Computed values

Ru(0001) slab with H adatoms in threefold fcc sites at full monolayer coverage, surface Ru atom (bonded to 2 H and 9 Ru; level with the adsorbate-free surface's top heavy atom) beside intact adsorbed Zr(NMe2)4, coverage = 0.99/nm2 by PBEsol ΔSCF on r2SCAN+rVV10 geometries (remark: its lab check passed, but had no case like this; partly dissociated, with a bond stretched by over 18%; a bond of the surface opens) -> ruthenium 3d5/2 electron binding energy below the Fermi level after calibration against a single experimental peak 279.70 eV, binding energy offset of the ruthenium 3d5/2 photoemission peak from the substrate's own peak -0.29 eV